DFT results

## adsorbed CH3C(CH3)NCCH3 on Al-terminated Ni2Al3(10-11)
optB88-vdW//rev-vdW-DF2 results
remark: the same calculation in rev-vdW-DF2 missed its lab check
formation energy (gas-phase references: CH4, NH3, H2): 3.39 eV